{"compound": "spinel CdFe2O4", "method": "r2SCAN+U", "remark": "without scattering by spins", "κph,a (300 K, r2SCAN+U BTE) [W m⁻¹ K⁻¹]": 10.10, "lattice thermal conductivity along the b axis at room temperature (BTE, r2SCAN+U) [W m⁻¹ K⁻¹]": 10.10, "κL along c at room temperature (r2SCAN+U, phonon BTE) [W m⁻¹ K⁻¹]": 10.10, "phonon thermal conductivity κph in the direction where it is highest, from the Boltzmann equation with r2SCAN+U at room temperature [W m⁻¹ K⁻¹]": 10.10, "directionally averaged isotopically pure lattice thermal conductivity κ_lat at room temperature from the Boltzmann transport equation with r²SCAN+U [W m⁻¹ K⁻¹]": 10.25}
{"compound": "monoclinic Y2ZrO5", "space_group": "C2/c, No. 15", "method": "DFT (r2SCAN)", "cell volume per atom [A^3/atom]": 13.7}
{"compound": "In2Ga3As3S3", "space_group": "P31m", "system": "temperature: 900, bands: hse06, carriers: electrons, doping: 19", "method": "strained cells' levels (r2SCAN, without spin-orbit coupling)", "CBM deformation potential E_def [eV]": 1.9}
{"compound": "tetragonal Ba2HfO4", "space_group": "I4/mmm, No. 139", "method": "DFT (r2SCAN)", "heat of formation [eV per atom]": -3.44}
{"compound": "orthorhombic CuInSeS", "space_group": "I212121, No. 24", "method": "hybrid DFT (HSE06)", "lattice thermal conductivity along the a axis at room temperature from the Boltzmann transport equation with HSE06 [W m⁻¹ K⁻¹]": 5.77, "bb component of the lattice thermal conductivity tensor at room temperature (BTE with HSE06 force constants) [W m⁻¹ K⁻¹]": 5.46, "c-axis κl at room temperature obtained by solving the BTE at the HSE06 level [W m⁻¹ K⁻¹]": 5.54, "MFP below which phonons contribute 50% of κ_lat at room temperature (HSE06, BTE) [nm]": 191.5, "isotropic average of κl at room temperature in the absence of isotopic disorder (HSE06 Boltzmann transport calculation) [W m⁻¹ K⁻¹]": 5.61, "4-phonon scattering normalised by total scattering for heat-transporting modes at room temperature (phonon Boltzmann equation, HSE06 hybrid DFT) [%]": 17.5}
{"compound": "HgIn4Te3", "space_group": "P2/c", "method": "DFT (r2SCAN)", "rigidity modulus [GPa]": 11, "Young's modulus E [GPa]": 30}
{"compound": "L21 Ni2TaAl", "method": "revTPSS", "mass per unit volume [g/cm^3]": 10.44, "density of states at the Fermi level [per eV per atom]": 0.53}
{"compound": "tetragonal WSi2", "space_group": "I4/mmm, No. 139", "method": "isotropic Eliashberg theory in PBEsol, with spin-orbit coupling", "isotropic Eliashberg Tc with SOC [K]": 0.0}